DFT results

DFT (PBE) predicts that a neutral F vacancy (2-fold site) in K2NiF4 [I4/mmm] (28-atom cell) has a mean outward shift of the defect site's first shell of neighbours of -0.093 Å and a largest shift of a host atom of 0.310 Å.

DFT (PBEsol) gives V_Zr⁰ in ZrCuSiAs [P4/nmm, tetragonal] (supercell of 32 atoms) a mean outward shift of the defect site's first shell of neighbours of -0.073 Å and a largest shift of a host atom of 0.093 Å.

DFT (PBEsol) predicts that a neutral Ge vacancy in GeSb2Se4 [R-3m] (28-atom cell) has a mean outward shift of the defect site's first shell of neighbours of -0.064 Å and a largest shift of a host atom of 0.629 Å.

DFT (PBEsol) gives V_Ti⁰ in Ti2MnCo [Fm-3m, cubic] (supercell of 32 atoms) a mean outward shift of the defect site's first shell of neighbours of 0.024 Å and a largest shift of a host atom of 0.089 Å.

DFT (PBEsol) predicts that V_O⁰ (site 1 of 4) in GeSiO4 [P21, monoclinic] (supercell of 24 atoms) has a mean outward shift of the defect site's first shell of neighbours of -0.277 Å and a largest shift of a host atom of 0.383 Å.

DFT (PBE) gives V_Sc⁰ in rock-salt ScP [Fm-3m, cubic] (supercell of 32 atoms) a mean outward shift of the defect site's first shell of neighbours of 0.013 Å and a largest shift of a host atom of 0.028 Å.

PBE+D3(BJ) gives S_Te⁰ in HfSTe [P3m1, trigonal] (supercell of 27 atoms) a mean outward shift of the defect site's first shell of neighbours of -0.045 Å and a largest shift of a host atom of 0.055 Å.

PBE+D3(BJ) predicts that V_Ga⁰ (site 5 of 5) in InGa5Te6 [Cm, monoclinic] (supercell of 36 atoms) has a mean outward shift of the defect site's first shell of neighbours of -0.285 Å and a largest shift of a host atom of 0.752 Å.